[DFT (r2SCAN)] amorphous In-Ga oxide (In:Ga = 2:1), O atom (bonded to 2 In and 2 Ga; 3.86 Å from the defect) at an O vacancy (charge +2; the missing O was bonded to 1 In and 2 Ga; nearest metals Ga at 2.1 Å, Ga at 2.2 Å, In at 2.3 Å, Ga at 3.2 Å and In at 3.5 Å) (remark: not checked against measurements; a learned potential made the glass; without the cell's charged background, about 0.2 eV higher per unit of positive charge; with the core hole its sign may differ): initial-state O 1s core-level binding energy shift relative to the O average in the defect-free film = 0.42 eV, initial-state chemical shift of the O 1s XPS binding energy from the same atom's defect-free value = 0.54 eV
[DFT (r2SCAN)] amorphous In-Zn-O with In:Zn = 1:3, O atom (bonded to 1 In and 3 Zn; 3.39 Å from the defect) at an O vacancy (charge 0; the missing O was bonded to 1 In and 3 Zn; nearest metals Zn at 1.6 Å, Zn at 1.8 Å, Zn at 1.8 Å, In at 2.6 Å and Zn at 3.1 Å) (remark: not checked against measurements; a learned potential made the glass; with the core hole its sign may differ): initial-state O 1s core-level binding energy shift relative to the O average in the defect-free film = -0.13 eV, initial-state chemical shift of the O 1s XPS binding energy from the same atom's defect-free value = -0.10 eV
[DFT (r2SCAN)] amorphous In-Ga-O with In:Ga = 1:5, O atom (neighbours Ga at 1.86 Å (which has 4 O), Ga at 1.87 Å (4 O), Ga at 1.89 Å (4 O)), defect-free, quenched sample 5 (remark: not checked against measurements; a learned potential made the glass): initial-state O 1s core-level binding energy shift relative to the O average in the defect-free film = 0.49 eV
[DFT (r2SCAN)] In-Ga-Zn oxide (amorphous, 1:4:1 metal atomic ratio), O atom (bonded to 2 In, 1 Ga and 1 Zn; 3.77 Å from the defect) at an O vacancy holding one H (charge -1; as H on metal; the missing O was bonded to 2 Ga; nearest metals Ga at 1.9 Å, Ga at 2.3 Å, Zn at 2.6 Å, Ga at 2.9 Å and Zn at 3.0 Å) (remark: not checked against measurements; a learned potential made the glass; metals trap two of the electrons, and in HSE06 such forms are almost never as stable as charge +1; without the cell's charged background, about 0.2 eV higher per unit of positive charge; with the core hole its sign may differ): initial-state O 1s core-level binding energy shift relative to the O average in the defect-free film = 0.40 eV, initial-state chemical shift of the O 1s XPS binding energy from the same atom's defect-free value = -0.12 eV
[DFT (r2SCAN)] amorphous In-Zn-O with In:Zn = 2:1, O atom (bonded to 2 In and 2 Zn; 3.30 Å from the defect) at an O vacancy holding one H (charge +1; as H on metal; the missing O was bonded to 3 In; nearest metals In at 2.1 Å, In at 2.2 Å, In at 2.5 Å, Zn at 3.1 Å and Zn at 3.1 Å) (remark: not checked against measurements; a learned potential made the glass; without the cell's charged background, about 0.2 eV higher per unit of positive charge; with the core hole its sign may differ): initial-state O 1s core-level binding energy shift relative to the O average in the defect-free film = 0.21 eV, initial-state chemical shift of the O 1s XPS binding energy from the same atom's defect-free value = 0.13 eV
[DFT (r2SCAN)] In-Ga-Zn oxide (amorphous, 3:2:1 metal atomic ratio), O atom (bonded to 2 In and 1 Ga; 3.96 Å from the defect) at an O vacancy (charge 0; the missing O was bonded to 1 In, 2 Ga and 1 Zn; nearest metals Ga at 1.8 Å, In at 1.8 Å, Zn at 2.5 Å, Ga at 2.5 Å and Ga at 3.5 Å) (remark: not checked against measurements; a learned potential made the glass; with the core hole its sign may differ): initial-state O 1s core-level binding energy shift relative to the O average in the defect-free film = -0.59 eV, initial-state chemical shift of the O 1s XPS binding energy from the same atom's defect-free value = 0.05 eV
[DFT (r2SCAN)] amorphous In-Ga-Zn oxide (In:Ga:Zn = 1:2:1), O atom (bonded to 1 In and 2 Ga; 2.81 Å from the defect) at an O vacancy (charge 0; the missing O was bonded to 2 Ga and 1 Zn; nearest metals Zn at 1.6 Å, Ga at 1.7 Å, Ga at 2.3 Å, Ga at 2.8 Å and Zn at 3.7 Å) (remark: not checked against measurements; a learned potential made the glass; with the core hole its sign may differ): initial-state O 1s core-level binding energy shift relative to the O average in the defect-free film = -0.07 eV, initial-state chemical shift of the O 1s XPS binding energy from the same atom's defect-free value = -0.20 eV
[DFT (r2SCAN)] In-Ga-Zn oxide (amorphous, 1:3:2 metal atomic ratio), O atom (bonded to 1 In, 1 Ga and 1 Zn; 3.53 Å from the defect) at an O vacancy holding one H (charge -1; as H on metal; the missing O was bonded to 2 Ga and 1 Zn; nearest metals Ga at 1.5 Å, Ga at 1.7 Å, Zn at 2.3 Å, Ga at 3.2 Å and Ga at 3.3 Å) (remark: not checked against measurements; a learned potential made the glass; metals trap two of the electrons, and in HSE06 such forms are almost never as stable as charge +1; without the cell's charged background, about 0.2 eV higher per unit of positive charge; with the core hole its sign may differ): initial-state O 1s core-level binding energy shift relative to the O average in the defect-free film = -0.77 eV, initial-state chemical shift of the O 1s XPS binding energy from the same atom's defect-free value = 0.05 eV
[DFT (r2SCAN)] Ga2O3 in the amorphous phase, O atom (bonded to 3 Ga; 3.89 Å from the defect) at an O vacancy holding one H (charge +1; as H on metal; the missing O was bonded to 3 Ga; nearest metals Ga at 2.0 Å, Ga at 2.0 Å, Ga at 2.2 Å, Ga at 3.1 Å and Ga at 3.3 Å) (remark: not checked against measurements; a learned potential made the glass; without the cell's charged background, about 0.2 eV higher per unit of positive charge; with the core hole its sign may differ): initial-state O 1s core-level binding energy shift relative to the O average in the defect-free film = 0.43 eV, initial-state chemical shift of the O 1s XPS binding energy from the same atom's defect-free value = 0.10 eV
[DFT (r2SCAN)] InGaZnO4 (amorphous, low density, 5.24 g/cm³), O atom (bonded to 1 Ga and 2 Zn; 3.14 Å from the defect) at an O vacancy (charge +2; the missing O was bonded to 1 In, 1 Ga and 1 Zn; nearest metals Ga at 2.4 Å, In at 2.5 Å, Zn at 2.6 Å, Ga at 2.8 Å and Zn at 3.3 Å) (remark: not checked against measurements; a learned potential made the glass; without the cell's charged background, about 0.2 eV higher per unit of positive charge; with the core hole its sign may differ): initial-state O 1s core-level binding energy shift relative to the O average in the defect-free film = 0.37 eV, initial-state chemical shift of the O 1s XPS binding energy from the same atom's defect-free value = 0.30 eV
[DFT (r2SCAN)] amorphous In-Ga-Zn oxide (In:Ga:Zn = 4:1:1), O atom (bonded to 3 In and 1 Zn; 3.98 Å from the defect) at interstitial H (charge -1; as a hydroxyl; nearest metals Ga at 2.5 Å, Ga at 2.5 Å, In at 2.6 Å, In at 2.7 Å and In at 2.8 Å) (remark: not checked against measurements; a learned potential made the glass; the structure isn't a minimum in HSE06; metals trap two of the electrons, and in HSE06 such forms are almost never as stable as charge +1; without the cell's charged background, about 0.2 eV higher per unit of positive charge; with the core hole its sign may differ): initial-state O 1s core-level binding energy shift relative to the O average in the defect-free film = -0.04 eV, initial-state chemical shift of the O 1s XPS binding energy from the same atom's defect-free value = 0.13 eV
[DFT (r2SCAN)] amorphous In-Zn-O with In:Zn = 5:1, O atom (bonded to 4 In; 3.53 Å from the defect) at interstitial H (charge +1; as a hydroxyl; nearest metals Zn at 2.4 Å, In at 2.7 Å, In at 2.8 Å, In at 3.0 Å and In at 3.5 Å) (remark: not checked against measurements; a learned potential made the glass; without the cell's charged background, about 0.2 eV higher per unit of positive charge; with the core hole its sign may differ): initial-state O 1s core-level binding energy shift relative to the O average in the defect-free film = -0.16 eV, initial-state chemical shift of the O 1s XPS binding energy from the same atom's defect-free value = -0.01 eV
[DFT (r2SCAN)] In-Ga-Zn oxide (amorphous, 10:1:1 metal atomic ratio), O atom (bonded to 3 In and 1 Ga; 3.05 Å from the defect) at an O vacancy holding one H (charge +1; as H on metal; the missing O was bonded to 2 Ga and 1 Zn; nearest metals Ga at 1.8 Å, Zn at 1.9 Å, Ga at 2.8 Å, Ga at 3.2 Å and In at 3.5 Å) (remark: not checked against measurements; a learned potential made the glass; without the cell's charged background, about 0.2 eV higher per unit of positive charge; with the core hole its sign may differ): initial-state O 1s core-level binding energy shift relative to the O average in the defect-free film = -0.01 eV, initial-state chemical shift of the O 1s XPS binding energy from the same atom's defect-free value = -0.07 eV
[DFT (r2SCAN)] In-Ga-Zn oxide (amorphous, 3:1:1 metal atomic ratio), O atom (bonded to 2 In and 2 Zn; 3.54 Å from the defect) at an O vacancy holding one H (charge -1; as H on metal; the missing O was bonded to 2 In and 2 Zn; nearest metals Zn at 1.7 Å, In at 1.9 Å, Zn at 2.2 Å, In at 2.4 Å and Zn at 3.3 Å) (remark: not checked against measurements; a learned potential made the glass; it may ionize in a larger cell; metals trap two of the electrons, and in HSE06 such forms are almost never as stable as charge +1; without the cell's charged background, about 0.2 eV higher per unit of positive charge; with the core hole its sign may differ): initial-state O 1s core-level binding energy shift relative to the O average in the defect-free film = -0.27 eV, initial-state chemical shift of the O 1s XPS binding energy from the same atom's defect-free value = -0.17 eV
[DFT (r2SCAN)] In-Ga-Zn oxide (amorphous, 4:2:3 metal atomic ratio), O atom (bonded to 1 In and 3 Zn; 3.33 Å from the defect) at an O vacancy holding one H (charge -1; as H on metal; the missing O was bonded to 1 In, 1 Ga and 1 Zn; nearest metals Ga at 1.8 Å, Zn at 2.5 Å, In at 2.6 Å, Zn at 3.0 Å and In at 3.5 Å) (remark: not checked against measurements; a learned potential made the glass; it may ionize in a larger cell; metals trap two of the electrons, and in HSE06 such forms are almost never as stable as charge +1; without the cell's charged background, about 0.2 eV higher per unit of positive charge; with the core hole its sign may differ): initial-state O 1s core-level binding energy shift relative to the O average in the defect-free film = -0.23 eV, initial-state chemical shift of the O 1s XPS binding energy from the same atom's defect-free value = 0.04 eV
[DFT (r2SCAN)] amorphous In-Ga-O with In:Ga = 3:1, O atom (bonded to 3 In; 3.34 Å from the defect) at interstitial H (charge -1; as a hydroxyl; nearest metals In at 2.4 Å, In at 2.6 Å, In at 2.8 Å, In at 2.8 Å and In at 3.5 Å) (remark: not checked against measurements; a learned potential made the glass; it may ionize in a larger cell; metals trap two of the electrons, and in HSE06 such forms are almost never as stable as charge +1; includes a lasting rearrangement of the glass; without the cell's charged background, about 0.2 eV higher per unit of positive charge; with the core hole its sign may differ): initial-state O 1s core-level binding energy shift relative to the O average in the defect-free film = -0.13 eV, initial-state chemical shift of the O 1s XPS binding energy from the same atom's defect-free value = 0.20 eV
[DFT (r2SCAN)] amorphous Ga-Zn-O with Ga:Zn = 2:1, O atom (bonded to 2 Ga and 1 Zn; 2.79 Å from the defect) at interstitial H (charge -1; as H on metal; nearest metals Ga at 1.5 Å, Zn at 2.2 Å, Ga at 2.7 Å, Ga at 3.2 Å and Zn at 3.7 Å) (remark: not checked against measurements; a learned potential made the glass; usually not the lowest form at this charge; without the cell's charged background, about 0.2 eV higher per unit of positive charge; with the core hole its sign may differ): initial-state O 1s core-level binding energy shift relative to the O average in the defect-free film = 0.11 eV, initial-state chemical shift of the O 1s XPS binding energy from the same atom's defect-free value = -0.24 eV
[DFT (r2SCAN)] amorphous In-Ga oxide (In:Ga = 1:2), O atom (bonded to 1 In and 2 Ga; 3.60 Å from the defect) at an O vacancy (charge +2; the missing O was bonded to 2 In and 1 Ga; nearest metals In at 1.6 Å, Ga at 2.6 Å, In at 2.6 Å, Ga at 3.1 Å and Ga at 3.6 Å) (remark: not checked against measurements; a learned potential made the glass; includes a lasting rearrangement of the glass; without the cell's charged background, about 0.2 eV higher per unit of positive charge; with the core hole its sign may differ): initial-state O 1s core-level binding energy shift relative to the O average in the defect-free film = -0.75 eV, initial-state chemical shift of the O 1s XPS binding energy from the same atom's defect-free value = -0.08 eV
[DFT (r2SCAN)] amorphous Ga-Zn-O with Ga:Zn = 1:1, O atom (bonded to 2 Ga and 1 Zn; 2.81 Å from the defect) at interstitial H (charge -1; as H on metal; nearest metals Ga at 1.6 Å, Zn at 1.7 Å, Zn at 2.7 Å, Ga at 2.7 Å and Ga at 3.2 Å) (remark: not checked against measurements; a learned potential made the glass; usually not the lowest form at this charge; includes a lasting rearrangement of the glass; without the cell's charged background, about 0.2 eV higher per unit of positive charge; with the core hole its sign may differ): initial-state O 1s core-level binding energy shift relative to the O average in the defect-free film = -0.23 eV, initial-state chemical shift of the O 1s XPS binding energy from the same atom's defect-free value = -0.34 eV
[DFT (r2SCAN)] amorphous In-Zn-O with In:Zn = 1:5, O atom (bonded to 5 Zn; 2.87 Å from the defect) at an O vacancy (charge +2; the missing O was bonded to 2 In and 2 Zn; nearest metals In at 2.2 Å, Zn at 2.2 Å, In at 2.4 Å, Zn at 2.5 Å and Zn at 3.2 Å) (remark: not checked against measurements; a learned potential made the glass; the structure isn't a minimum in HSE06; without the cell's charged background, about 0.2 eV higher per unit of positive charge; with the core hole its sign may differ): initial-state O 1s core-level binding energy shift relative to the O average in the defect-free film = 0.28 eV, initial-state chemical shift of the O 1s XPS binding energy from the same atom's defect-free value = 0.42 eV
[DFT (r2SCAN)] amorphous In-Zn oxide (In:Zn = 1:1), O atom (bonded to 3 In and 1 Zn; 3.56 Å from the defect) at interstitial H (charge +1; as a hydroxyl; nearest metals In at 2.6 Å, In at 2.7 Å, In at 2.8 Å, Zn at 3.0 Å and In at 3.1 Å) (remark: not checked against measurements; a learned potential made the glass; without the cell's charged background, about 0.2 eV higher per unit of positive charge; with the core hole its sign may differ): initial-state O 1s core-level binding energy shift relative to the O average in the defect-free film = 0.63 eV, initial-state chemical shift of the O 1s XPS binding energy from the same atom's defect-free value = 0.17 eV
[DFT (r2SCAN)] amorphous In-Zn-O with In:Zn = 1:2, O atom (bonded to 2 In and 2 Zn; 3.68 Å from the defect) at interstitial H (charge -1; as a hydroxyl; nearest metals Zn at 2.5 Å, Zn at 2.6 Å, Zn at 2.6 Å, In at 2.7 Å and In at 2.7 Å) (remark: not checked against measurements; a learned potential made the glass; it may ionize in a larger cell; metals trap two of the electrons, and in HSE06 such forms are almost never as stable as charge +1; includes a lasting rearrangement of the glass; without the cell's charged background, about 0.2 eV higher per unit of positive charge; with the core hole its sign may differ): initial-state O 1s core-level binding energy shift relative to the O average in the defect-free film = 0.02 eV, initial-state chemical shift of the O 1s XPS binding energy from the same atom's defect-free value = -0.02 eV
[DFT (r2SCAN)] amorphous In-Ga-Zn oxide (In:Ga:Zn = 2:1:3), O atom (bonded to 1 In, 1 Ga and 1 Zn; 2.93 Å from the defect) at interstitial H (charge -1; as a hydroxyl; nearest metals Zn at 2.5 Å, Zn at 2.6 Å, In at 2.8 Å, Ga at 3.0 Å and In at 3.2 Å) (remark: not checked against measurements; a learned potential made the glass; it may ionize in a larger cell; metals trap two of the electrons, and in HSE06 such forms are almost never as stable as charge +1; includes a lasting rearrangement of the glass; without the cell's charged background, about 0.2 eV higher per unit of positive charge; with the core hole its sign may differ): initial-state O 1s core-level binding energy shift relative to the O average in the defect-free film = 0.14 eV, initial-state chemical shift of the O 1s XPS binding energy from the same atom's defect-free value = 0.28 eV
[DFT (r2SCAN)] In-Ga-Zn oxide (amorphous, 1:1:4 metal atomic ratio), O atom (bonded to 3 Zn; 3.50 Å from the defect) at an O vacancy with one H 2.9 Å away (charge -1; as H on metal; the missing O was bonded to 4 Zn; the metals nearest to the vacant site are Zn at 1.1 Å, Zn at 1.6 Å, Zn at 2.2 Å, Zn at 3.2 Å and Zn at 3.3 Å) (remark: not checked against measurements; a learned potential made the glass; metals trap two of the electrons, and in HSE06 such forms are almost never as stable as charge +1; includes a lasting rearrangement of the glass; without the cell's charged background, about 0.2 eV higher per unit of positive charge; with the core hole its sign may differ): initial-state O 1s core-level binding energy shift relative to the O average in the defect-free film = -0.54 eV, initial-state chemical shift of the O 1s XPS binding energy from the same atom's defect-free value = -0.03 eV
[DFT (r2SCAN)] amorphous In-Ga oxide (In:Ga = 1:1), O atom (bonded to 3 In and 1 Ga; 3.18 Å from the defect) at an O vacancy (charge 0; the missing O was bonded to 2 In and 1 Ga; nearest metals Ga at 1.6 Å, In at 2.0 Å, In at 2.3 Å, In at 3.6 Å and In at 3.7 Å) (remark: not checked against measurements; a learned potential made the glass; with the core hole its sign may differ): initial-state O 1s core-level binding energy shift relative to the O average in the defect-free film = 0.69 eV, initial-state chemical shift of the O 1s XPS binding energy from the same atom's defect-free value = 0.07 eV
[DFT (r2SCAN)] In2O3 in the amorphous phase, O atom (neighbours In at 2.13 Å (which has 5 O), In at 2.16 Å (5 O), In at 2.18 Å (6 O), In at 2.28 Å (5 O); 2.53 Å from the defect) at an O vacancy holding one H (charge +1; as H on metal; the missing O was bonded to 4 In; nearest metals In at 2.0 Å, In at 2.1 Å, In at 2.2 Å, In at 2.9 Å and In at 3.5 Å) (remark: not checked against measurements; a learned potential made the glass; without the cell's charged background, about 0.2 eV higher per unit of positive charge; with the core hole its sign may differ): initial-state O 1s core-level binding energy shift relative to the O average in the defect-free film = 0.37 eV, initial-state chemical shift of the O 1s XPS binding energy from the same atom's defect-free value = 0.33 eV
[DFT (r2SCAN)] amorphous Ga-Zn-O with Ga:Zn = 1:5, O atom (bonded to 4 Zn; 3.21 Å from the defect) at an O vacancy holding two H (charge +2; as one H on metal and a hydroxyl; the missing O was bonded to 1 Ga and 3 Zn; nearest metals Ga at 1.8 Å, Zn at 1.9 Å, Zn at 2.5 Å, Ga at 3.2 Å and Zn at 3.2 Å) (remark: not checked against measurements; a learned potential made the glass; without the cell's charged background, about 0.2 eV higher per unit of positive charge; with the core hole its sign may differ): initial-state O 1s core-level binding energy shift relative to the O average in the defect-free film = 0.02 eV, initial-state chemical shift of the O 1s XPS binding energy from the same atom's defect-free value = 0.18 eV
[DFT (r2SCAN)] amorphous Ga-Zn-O with Ga:Zn = 5:1, O atom (bonded to 3 Ga; 3.39 Å from the defect) at an O vacancy holding one H (charge -1; as H on metal; the missing O was bonded to 2 Ga and 1 Zn; nearest metals Ga at 1.6 Å, Ga at 1.6 Å, Zn at 2.3 Å, Ga at 2.9 Å and Ga at 3.1 Å) (remark: not checked against measurements; a learned potential made the glass; metals trap two of the electrons; without the cell's charged background, about 0.2 eV higher per unit of positive charge; with the core hole its sign may differ): initial-state O 1s core-level binding energy shift relative to the O average in the defect-free film = -0.20 eV, initial-state chemical shift of the O 1s XPS binding energy from the same atom's defect-free value = 0.13 eV